First-principles data

With r2SCAN+rVV10, we obtain for P4N3Cl11 (R3) a Vzz at the N nucleus of 6.06 ×10²¹ V/m², a (Vxx − Vyy)/Vzz at the N site of 0.43, a magnitude of the N quadrupole coupling constant of 2.99 MHz and a highest zero-field quadrupole resonance frequency of the N nuclei of 2.56 MHz.
Calculations on copper cadmium germanium selenide (No. 7) with r2SCAN yield a Vzz at the Cd nucleus of -2.03 ×10²¹ V/m², a (Vxx − Vyy)/Vzz at the Cd site of 0.68, a Vzz at the Ge nucleus of -0.77 ×10²¹ V/m², a (Vxx − Vyy)/Vzz at the Ge site of 0.68, a magnitude of the Ge quadrupole coupling constant of 3.65 MHz and a highest zero-field quadrupole resonance frequency of the Ge nuclei of 0.585 MHz.
With r2SCAN, we obtain for Ti₆IrPt (No. 200) a Vzz at the Ti nucleus of 5.42 ×10²¹ V/m², a (Vxx − Vyy)/Vzz at the Ti site of 0.21, a magnitude of the Ti quadrupole coupling constant of 32.4 MHz and a highest zero-field quadrupole resonance frequency of the Ti nuclei of 6.90 MHz.
Calculations on Cs2Ag2SrI6 (C2/m) with r2SCAN+rVV10 yield a Vzz at the Cs nucleus of -1.29 ×10²¹ V/m², a (Vxx − Vyy)/Vzz at the Cs site of 0.40, a magnitude of the Cs quadrupole coupling constant of 0.107 MHz, a highest zero-field quadrupole resonance frequency of the Cs nuclei of 0.023 MHz, a Vzz at the Ag nucleus of 13.3 ×10²¹ V/m² and a (Vxx − Vyy)/Vzz at the Ag site of 0.24.
With r2SCAN, we obtain for ScAg₂Sb (No. 123) a Vzz at the Sc nucleus of 0.85 ×10²¹ V/m², a (Vxx − Vyy)/Vzz at the Sc site of 0.00, a magnitude of the Sc quadrupole coupling constant of 4.53 MHz, a highest zero-field quadrupole resonance frequency of the Sc nuclei of 0.971 MHz, a Vzz at the Ag nucleus of -5.02 ×10²¹ V/m² and a (Vxx − Vyy)/Vzz at the Ag site of 0.02.
With r2SCAN, we obtain for Ti₂VSe₄ (No. 8) a Vzz at the V nucleus of -1.33 ×10²¹ V/m², a (Vxx − Vyy)/Vzz at the V site of 0.72, a magnitude of the V quadrupole coupling constant of 1.67 MHz and a highest zero-field quadrupole resonance frequency of the V nuclei of 0.338 MHz.
Calculations on TaRuRhGa (I-4m2) with r2SCAN yield a Vzz at the Ta nucleus of -2.48 ×10²¹ V/m², a (Vxx − Vyy)/Vzz at the Ta site of 0.00, a magnitude of the Ta quadrupole coupling constant of 190 MHz, a highest zero-field quadrupole resonance frequency of the Ta nuclei of 40.8 MHz, a Vzz at the Ru nucleus of 2.64 ×10²¹ V/m² and a (Vxx − Vyy)/Vzz at the Ru site of 0.00.
Calculations on BaPd2InSn (P4/nmm) with r2SCAN yield a Vzz at the Ba nucleus of 0.20 ×10²¹ V/m², a (Vxx − Vyy)/Vzz at the Ba site of 0.00, a magnitude of the Ba quadrupole coupling constant of 1.15 MHz, a highest zero-field quadrupole resonance frequency of the Ba nuclei of 0.574 MHz, a Vzz at the In nucleus of -4.48 ×10²¹ V/m² and a (Vxx − Vyy)/Vzz at the In site of 0.00.
With r2SCAN, we obtain for Ag₂Zn₂Ga₅ (No. 2) a Vzz at the Ag nucleus of -5.78 ×10²¹ V/m², a (Vxx − Vyy)/Vzz at the Ag site of 0.26, a Vzz at the Zn nucleus of -4.97 ×10²¹ V/m², a (Vxx − Vyy)/Vzz at the Zn site of 0.11, a magnitude of the Zn quadrupole coupling constant of 14.7 MHz and a highest zero-field quadrupole resonance frequency of the Zn nuclei of 4.39 MHz.
With r2SCAN+rVV10, we obtain for PbPaCl₆ (No. 12) a Vzz at the Pb nucleus of -9.15 ×10²¹ V/m² and a (Vxx − Vyy)/Vzz at the Pb site of 0.08.
Calculations on SrCuBi₂ (No. 129) with r2SCAN+rVV10 yield a Vzz at the Sr nucleus of -0.22 ×10²¹ V/m², a (Vxx − Vyy)/Vzz at the Sr site of 0.00, a magnitude of the Sr quadrupole coupling constant of 1.65 MHz and a highest zero-field quadrupole resonance frequency of the Sr nuclei of 0.275 MHz.
Calculations on CsRbReS4 (P21/m) with r2SCAN+rVV10 yield a Vzz at the Cs nucleus of 3.25 ×10²¹ V/m², a (Vxx − Vyy)/Vzz at the Cs site of 1, a magnitude of the Cs quadrupole coupling constant of 0.270 MHz, a highest zero-field quadrupole resonance frequency of the Cs nuclei of 0.052 MHz, a Vzz at the Rb nucleus of -2.60 ×10²¹ V/m² and a (Vxx − Vyy)/Vzz at the Rb site of 0.82.
With r2SCAN, we obtain for LiBF4·H2O (Pnna) a Vzz at the B nucleus of -0.071 ×10²¹ V/m², a (Vxx − Vyy)/Vzz at the B site of 0.98, a magnitude of the B quadrupole coupling constant of 0.070 MHz, a highest zero-field quadrupole resonance frequency of the B nuclei of 0.040 MHz, a Vzz at the O nucleus of -14.5 ×10²¹ V/m² and a (Vxx − Vyy)/Vzz at the O site of 0.81.
With r2SCAN, we obtain for LaYGa (Pnma) a Vzz at the Ga nucleus of 1.05 ×10²¹ V/m², a (Vxx − Vyy)/Vzz at the Ga site of 0.02, a magnitude of the Ga quadrupole coupling constant of 4.34 MHz and a highest zero-field quadrupole resonance frequency of the Ga nuclei of 2.17 MHz.
Calculations on K₃AcSb₂Se₆ (No. 12) with r2SCAN+rVV10 yield a Vzz at the Ac nucleus of 13.6 ×10²¹ V/m², a (Vxx − Vyy)/Vzz at the Ac site of 0.00, a Vzz at the Sb nucleus of -1.12 ×10²¹ V/m², a (Vxx − Vyy)/Vzz at the Sb site of 0.05, a magnitude of the Sb quadrupole coupling constant of 14.7 MHz and a highest zero-field quadrupole resonance frequency of the Sb nuclei of 4.40 MHz.
Calculations on CaYBiSe₄ (No. 10) with r2SCAN+rVV10 yield a Vzz at the Ca nucleus of -1.13 ×10²¹ V/m², a (Vxx − Vyy)/Vzz at the Ca site of 0.18, a magnitude of the Ca quadrupole coupling constant of 1.12 MHz, a highest zero-field quadrupole resonance frequency of the Ca nuclei of 0.239 MHz, a Vzz at the Y nucleus of -3.77 ×10²¹ V/m² and a (Vxx − Vyy)/Vzz at the Y site of 0.15.
With r2SCAN+rVV10, we obtain for HfTe₆Cl₆ (No. 57) a Vzz at the Hf nucleus of -10.7 ×10²¹ V/m², a (Vxx − Vyy)/Vzz at the Hf site of 0.24, a magnitude of the Hf quadrupole coupling constant of 869 MHz and a highest zero-field quadrupole resonance frequency of the Hf nuclei of 185 MHz.
Calculations on BaSn2F6 (C2/c) with r2SCAN yield a Vzz at the Ba nucleus of -6.98 ×10²¹ V/m², a (Vxx − Vyy)/Vzz at the Ba site of 0.94, a magnitude of the Ba quadrupole coupling constant of 39.9 MHz, a highest zero-field quadrupole resonance frequency of the Ba nuclei of 22.7 MHz, a Vzz at the Sn nucleus of -26.8 ×10²¹ V/m² and a (Vxx − Vyy)/Vzz at the Sn site of 0.09.
With r2SCAN, we obtain for La2AgSn8 (P4/mmm) a Vzz at the La nucleus of 3.31 ×10²¹ V/m², a (Vxx − Vyy)/Vzz at the La site of 0.00, a magnitude of the La quadrupole coupling constant of 16.5 MHz, a highest zero-field quadrupole resonance frequency of the La nuclei of 3.53 MHz, a Vzz at the Ag nucleus of 0.74 ×10²¹ V/m² and a (Vxx − Vyy)/Vzz at the Ag site of 0.00.
With r2SCAN, we obtain for TiV₈W₃ (No. 156) a Vzz at the Ti nucleus of 0.89 ×10²¹ V/m², a (Vxx − Vyy)/Vzz at the Ti site of 0.00, a magnitude of the Ti quadrupole coupling constant of 5.31 MHz and a highest zero-field quadrupole resonance frequency of the Ti nuclei of 1.14 MHz.
With r2SCAN, we obtain for Zr₂Rh₂Zn (No. 71) a Vzz at the Zr nucleus of -1.44 ×10²¹ V/m², a (Vxx − Vyy)/Vzz at the Zr site of 0.95, a magnitude of the Zr quadrupole coupling constant of 6.11 MHz, a highest zero-field quadrupole resonance frequency of the Zr nuclei of 1.63 MHz, a Vzz at the Rh nucleus of 13.6 ×10²¹ V/m² and a (Vxx − Vyy)/Vzz at the Rh site of 0.46.
Calculations on Ba₃Pd₂Zn₉ (No. 71) with r2SCAN yield a Vzz at the Pd nucleus of -3.59 ×10²¹ V/m², a (Vxx − Vyy)/Vzz at the Pd site of 0.87, a magnitude of the Pd quadrupole coupling constant of 57.3 MHz and a highest zero-field quadrupole resonance frequency of the Pd nuclei of 15.5 MHz.
With r2SCAN+rVV10, we obtain for CaCd₂Br₆ (No. 12) a Vzz at the Ca nucleus of 0.67 ×10²¹ V/m², a (Vxx − Vyy)/Vzz at the Ca site of 0.51, a magnitude of the Ca quadrupole coupling constant of 0.661 MHz, a highest zero-field quadrupole resonance frequency of the Ca nuclei of 0.138 MHz, a Vzz at the Cd nucleus of 1.22 ×10²¹ V/m² and a (Vxx − Vyy)/Vzz at the Cd site of 0.02.
Calculations on Y3O3Te (R-3) with r2SCAN yield a Vzz at the Te nucleus of 10.1 ×10²¹ V/m² and a (Vxx − Vyy)/Vzz at the Te site of 0.00.
Calculations on K₂NaCrO₄ (No. 82) with r2SCAN+U yield a Vzz at the Na nucleus of 2.08 ×10²¹ V/m², a (Vxx − Vyy)/Vzz at the Na site of 0.00, a magnitude of the Na quadrupole coupling constant of 5.23 MHz, a highest zero-field quadrupole resonance frequency of the Na nuclei of 2.61 MHz, a Vzz at the Cr nucleus of -7.70 ×10²¹ V/m² and a (Vxx − Vyy)/Vzz at the Cr site of 0.00.
With r2SCAN, we obtain for Y₂ZnSnGe (No. 59) a Vzz at the Y nucleus of -2.52 ×10²¹ V/m², a (Vxx − Vyy)/Vzz at the Y site of 0.59, a Vzz at the Zn nucleus of 8.41 ×10²¹ V/m², a (Vxx − Vyy)/Vzz at the Zn site of 0.01, a magnitude of the Zn quadrupole coupling constant of 24.8 MHz and a highest zero-field quadrupole resonance frequency of the Zn nuclei of 7.45 MHz.
With r2SCAN, we obtain for Mg₃Pd₄Pt₃P₂ (No. 65) a Vzz at the P nucleus of -4.30 ×10²¹ V/m² and a (Vxx − Vyy)/Vzz at the P site of 0.36.
Calculations on AgZn₂F₆ (No. 136) with r2SCAN yield a Vzz at the Ag nucleus of 25.3 ×10²¹ V/m², a (Vxx − Vyy)/Vzz at the Ag site of 0.21, a Vzz at the Zn nucleus of -4.09 ×10²¹ V/m², a (Vxx − Vyy)/Vzz at the Zn site of 0.53, a magnitude of the Zn quadrupole coupling constant of 12.1 MHz and a highest zero-field quadrupole resonance frequency of the Zn nuclei of 3.45 MHz.
With r2SCAN, we obtain for V₂MnRu₅ (No. 139) a Vzz at the V nucleus of -1.05 ×10²¹ V/m², a (Vxx − Vyy)/Vzz at the V site of 0.72, a magnitude of the V quadrupole coupling constant of 1.33 MHz, a highest zero-field quadrupole resonance frequency of the V nuclei of 0.268 MHz, a Vzz at the Mn nucleus of -0.39 ×10²¹ V/m² and a (Vxx − Vyy)/Vzz at the Mn site of 0.00.
Calculations on YScO2S (P21/m) with r2SCAN yield a Vzz at the S nucleus of -2.00 ×10²¹ V/m², a (Vxx − Vyy)/Vzz at the S site of 0.99, a magnitude of the S quadrupole coupling constant of 3.35 MHz and a highest zero-field quadrupole resonance frequency of the S nuclei of 1.93 MHz.
Calculations on moschelite (mercury(I) iodide) with r2SCAN+rVV10 yield a Vzz at the I nucleus of 44.3 ×10²¹ V/m², a (Vxx − Vyy)/Vzz at the I site of 0.00, a magnitude of the I quadrupole coupling constant of 736 MHz and a highest zero-field quadrupole resonance frequency of the I nuclei of 221 MHz.
With r2SCAN, we obtain for Y₂MnRu₃ (No. 194) a Vzz at the Ru nucleus of 2.62 ×10²¹ V/m², a (Vxx − Vyy)/Vzz at the Ru site of 0.97, a magnitude of the Ru quadrupole coupling constant of 29.1 MHz and a highest zero-field quadrupole resonance frequency of the Ru nuclei of 7.75 MHz.